Ni substituting for Si at the Σ5 (310)[001] symmetric tilt grain boundary in fluorite NiSi2 (one antisite atom per 0.92 nm²) was studied in r²SCAN (remark: not checked against measurements; the fracture surfaces are metastable; the cut leaves faces that lie above the crystal's plain ones), where its Rice-Wang change in cleavage energy per antisite atom, negative when the antisite atom embrittles, with the atom at its minimum-energy site on either fracture surface equals 0.01 eV, its change in work of separation normalized by interface area, antisite atom at its most stable site on either fracture surface equals 0.00 J m-2 and its free-surface segregation energy in NiSi2, antisite at its most stable site on either fracture surface, referenced to a bulk substitutional site (negative if bound) equals 0.27 eV. Within rev-vdW-DF2, Nb(CH3O)3 on the Si-terminated (10-12) surface of NbSi2 is found to have a q_Bader(ads) of -0.29 e, a work function shift on adsorption at 1 adsorbate per 1.53 nm² of -0.95 eV and a top harmonic vibrational frequency of the adsorbed species of 3027 cm-1.